Simulation summary

rhombohedral GeSi7C8 in R3m ((0001) biaxial strain, ε = -0.8%) was studied in PET-OMat-S (machine-learned potential), where its strain-induced change in total energy equals 2.392 meV per atom and its direction-averaged in-plane stress σip (positive for tension) equals -4.554 GPa. monoclinic Co2PtNi in C2/m ((001) biaxial strain, ε = +3.6%) was studied in MACE-MPA-0 (machine-learned potential), where its strain-induced change in total energy equals 28.12 meV per atom and its direction-averaged in-plane stress σip (positive for tension) equals 9.361 GPa. orthorhombic Li2CoCl4 in Cmmm ((001) biaxial strain, ε = -4.5%) was studied in MACE-MPA-0 (machine-learned potential), where its strain-induced change in total energy equals 15.96 meV per atom and its direction-averaged in-plane stress σip (positive for tension) equals -3.029 GPa. Within Tersoff (force field), orthorhombic GeSi7 in Amm2 ((100) biaxial strain, ε = +1%) is found to have a strain-induced change in total energy of 2.439 meV per atom and a direction-averaged in-plane stress σip (positive for tension) of 1.898 GPa. Within PET-OMat-S (machine-learned potential), orthorhombic InGaSeTe in Ima2 ((001) biaxial strain, ε = -1.2%) is found to have a strain-induced change in total energy of 1.160 meV per atom and a direction-averaged in-plane stress σip (positive for tension) of -0.574 GPa. Within Stillinger-Weber (force field), Cd3ZnTe2Se2 in Pm (-2.25% biaxial strain in the (001) plane, other dimensions held) is found to have a strain-induced change in total energy of 11.55 meV per atom and a direction-averaged in-plane stress σip (positive for tension) of -2.913 GPa. Within PET-OMat-S (machine-learned potential), monoclinic Co6PdNi in Pm ((001) biaxial strain, ε = -1.5%) is found to have a strain-induced change in total energy of 6.382 meV per atom and a direction-averaged in-plane stress σip (positive for tension) of -6.040 GPa. rhombohedral ScAl3O6 in R3 ([0001] axis strained uniaxially by +1.2%) was studied in GGA-PBEsol, where its strain-induced change in total energy equals 1.286 meV per atom and its uniaxial normal stress (compression negative) equals 3.725 GPa. Within GGA-PBE, cubic Al4SbAs3 in P-43m ((001) biaxial strain, ε = +1.5%) is found to have a strain-induced change in total energy of 3.302 meV per atom and a direction-averaged in-plane stress σip (positive for tension) of 1.401 GPa. Within PET-OMAD-S (machine-learned potential), Sc3TiN4 in Pm-3m (+1.5% biaxial strain in the (110) plane) is found to have a strain-induced change in total energy of 7.786 meV per atom and a direction-averaged in-plane stress σip (positive for tension) of 7.474 GPa. Within GGA-PBE, a sheet of As4P3Br3 (+2.4% uniaxial strain along a shortest lattice vector) is found to have a strain-induced change in total energy of 3.300 meV per atom and a uniaxial stress (tension positive) of 0.994 N/m. Within PBE+D3(BJ), trigonal ZrSe2 in P-3m1 ([11-20] axis strained uniaxially by -3%) is found to have a strain-induced change in total energy of 7.611 meV per atom and a uniaxial normal stress (compression negative) of -3.044 GPa.